DFT results

crystal; symmetry; case; theory; remark; frequency below which phonons contribute 50% of κL [THz]; Λph at 50% cumulative κph [nm]
cubic BP; -; point defect C_i, BTE-RTA at 300 K, neutral defect density of 1e20 cm^-3; HSE06 (partly with r²SCAN force constants) + T-matrix and Boltzmann transport; "the same calculation in r2SCAN missed its lab check; from a small supercell, whose images affect the defect strongly"; 5.8; 97
corundum-type Ga2O3; -; point defect P_O, q = +5, P relaxed off-site to a vacancy–interstitial-like geometry, no electron–phonon scattering, defect density 1e20 cm⁻³, T = 300 K, relaxation time approximation; r²SCAN + T-matrix and Boltzmann transport; "this method missed its lab check on dopants that give free carriers; the defect's scattering is probably a little low"; 2.0; 53
α-Al2O3; R-3c, No. 167; point defect As_O, charge 0, 1 unpaired e⁻, defect conc. 1E20/cm³, temp. 300 K, BTE-RTA; r²SCAN + T-matrix and Boltzmann transport; "this method missed its lab check; leaves out scattering by the defect's spin or reorientation"; 4.1; 39
InN; -; point defect As_N, BTE-RTA at 300 K, neutral defect density of 1e20 cm^-3; PBEsol (partly with r²SCAN force constants) + T-matrix and Boltzmann transport; "the same calculation in r2SCAN missed its lab check; the host's gap nearly or wholly closes in this functional"; 2.5; 190
3C-SiC; F-43m; interstitial Cr, charge +1, 5 unpaired electrons, no free-carrier scattering, 1e20 defects/cm³, 300 K, relaxation-time approximation; r²SCAN + T-matrix and Boltzmann transport; "this method missed its lab check on dopants that give free carriers; the defect's scattering is probably a little low; leaves out scattering by the defect's spin or reorientation; may not be converged in the phonon mesh"; 2.0; 2800